Computed values

formula; symmetry; case; theory; remark; result
TaPdBO6; No. 10; -; r2SCAN; -; "D_calc 7.11 g/cm³; energy above the convex hull of competing phases 87 meV atom⁻¹; cohesion energy 5.94 eV/atom"
CoAlB3O7(OH); Cmce; -; HSE06; -; calculated band-gap energy 3.81 eV
(100) CsMgCl3·6H2O surface; No. 15; -; r2SCAN; -; surface energy σ 0.17 J/m^2
SrCo2GeO6; R-3c; -; r²SCAN+U; -; mean atomic volume 12.2 Å3/atom
Rh3CrO6; No. 7; -; r²SCAN+U; -; mean atomic volume 10.0 Å3/atom
MoAlO3; No. 148; -; r2SCAN; -; ΔHf -2.55 eV/atom
(01-12) CdSrCs2I6 surface; No. 146; alt. termination; r²SCAN+rVV10; -; surface energy σ 0.20 J/m^2
MnNdN2; No. 59; -; r2SCAN; 4f levels left out; calculated band-gap energy 0.33 eV
TaNiO4; No. 109; -; r²SCAN+U; -; bulk modulus B 190 GPa
Bi2PdMn2; No. 139; -; r²SCAN+rVV10; -; mean atomic volume 21.6 Å3/atom
AlZr2Sb2; No. 4; -; r²SCAN+rVV10; -; calculated band-gap energy 0.00 eV
Ta3N2; No. 162; -; r2SCAN; -; ΔHf -1.09 eV/atom